DFT results

AgBiSe2 (space group P3m1); SevenNet-l3i5 (machine-learned potential) (remark: doubtful: it relaxed to a cell whose proportions differ from the given one's by over 8%); E_f: -0.2 eV per atom; vs lab value: AgBiSe2 (P-3m1): formation enthalpy = -94.1 kJ/mol (298 K, EMF)